DFT results

[transition-state theory on HSE06-D3(BJ)//r2SCAN+rVV10] amorphous SiO2 surface with 4.1 F atoms per nm², reaction RuO4 → RuO4* (with its Ru=O added across a bond of the surface's Si, which opens), 1.45 nm² periodic slab, gas held at 10 Pa (remark: r2SCAN+rVV10 missed its lab check on sticking probabilities; a higher saddle may lie on the way; an unconfirmed saddle; one patch of a glass that a learned potential made; the slab has a lower form; with estimated vibrations): Arrhenius activation energy at 250 °C, relative to the adsorbed state = 1.20 eV, log k (base 10, k in s⁻¹) for the surface reaction from the adsorbed state at 250 °C = -0.4, base-10 logarithm of the per-site forward rate in s⁻¹ at 250 °C, assuming no reverse reaction = -6.6